KInS2 (space group R-3m, rhombohedral) | r2SCAN+rVV10 | calculated VBM–CBM gap 2.45 eV
Ba2NaAgCu2O4 (space group P-1, triclinic), V_{Ba}^{×}, 30-atom cell | PBE | net spin magnetization integrated over the cell 2 μ_B | maximum local spin moment 0.245 μ_B
ordered W0.5Mo0.5Te2 (space group Cm, monoclinic), sheet, 3 layers | rVV10 | cleavage energy E_cl 0.46 J/m^2
LiCuGa2S4 (space group I-42m, tetragonal), V_{Ga}^{×}, 32-atom cell, from the pure elements | PBEsol | E_f 4.34 eV
PtNiGeSi(100) slab (space group P21, monoclinic), 14.6 Å film | AM05 (remark: doubtful: it includes the strain energy of another functional's geometry) | surface energy γ 0.95 J/m^2
ordered In0.25Ga0.5Al0.25As(11-20) slab (space group R3m, rhombohedral), 4.1 Å film | PBE | mean nearest-neighbour distance 2.455 angstrom | slab thickness d between the centres of the outermost atoms 2.913 angstrom | smallest interatomic separation 2.418 angstrom
Si3H, sheet | PBEsol | calculated VBM–CBM gap 1.01 eV
ordered W0.5Mo0.5S1.75Se0.25 (space group Cm, monoclinic), V_{W}^{×} (next to 4 S and 2 Se), 24-atom cell | PBE+D3(BJ) | calculated occupied-unoccupied gap 0.068 eV
ordered Ge0.4Si0.6 (space group R3m, rhombohedral), Si_{Ge}^{×} (site 1 of 4), 40-atom cell, Ge-rich | r2SCAN (remark: doubtful: it includes the strain energy of another functional's geometry) | E_f -0.05 eV
Sc2AlN3 (space group I4/mmm, tetragonal) | revTPSS | average volume per atom 10.6 Å^3/atom
ordered W0.5Mo0.5S1.5Se0.5 (space group P3m1, trigonal), Re_{Mo}, 1 in 4 | MS2 (remark: doubtful: it includes the strain energy of another functional's geometry) | ΔE_sub 1.99 eV
SrCd3F8 (space group Pm-3m, cubic) | PET-MAD-S 1.6 (machine-learned potential) | transverse elastic wave velocity in the polycrystal 2.245 km/s | Debye characteristic temperature from elastic data 314.8 K
ZrSSe (space group C2/m, monoclinic) | PBE+D3(BJ) | unit-cell edge length a 13.35 angstrom | lattice parameter b 3.686 angstrom | unit cell dimension c 6.378 angstrom
InGaS3 (space group Cm), (010) surface, 5.8 Å film | MACE-MPA-0 (machine-learned potential) | surface energy γ 0.36 J/m^2
BaAgAs (space group P63/mmc), (11-20) surface, 9.1 Å film | PBEsol | electron affinity 2.96 eV
ordered Sn0.5Si0.5O2(001) slab (space group P-421m, tetragonal), 11.9 Å film | PBEsol | surface energy γ 2.54 J/m^2